DD-PBE0 on HSE06 geometries run on cubic O3Y2 [Ia-3], Hf_Y–N_O pair, charge -1, spin 1/2, on the Y site with 6 O at a mean 2.28 Å, about C1 symmetry, nucleus: Y with 6 O at 2.25 to 2.38 Å, 3.8 Å from the atom with the most spin (remark: hardly checked against measurements for such a metal; the orbital term is left out, and may be large; the isotropic part lacks core polarization) finished: ⁸⁹Y isotropic hyperfine coupling constant = -22.3 MHz, Y-89 axial HFCC b (A∥ = a_iso + 2b) = -2.66 MHz